First-principles data

Task: estimate the DFT (r2SCAN) result for orthorhombic Ca-Pd-Cu-Be compound CaPdCu$_2$Be$_2$ (space group Imma) (treated as non-magnetic).
Answer: density 5.84 g/cm3, cohesion energy 3.88 eV atom⁻¹ and Fermi-level density of states 0.356 per eV per atom

Q: What does DFT (r2SCAN) give for tetragonal YIr$_2$Si$_2$ (yttrium iridium silicide) (space group I4/mmm)?
A: The density is 10.73 g/cm3, the cohesion energy is 6.72 eV atom⁻¹ and the Fermi-level density of states is 0.351 per eV per atom.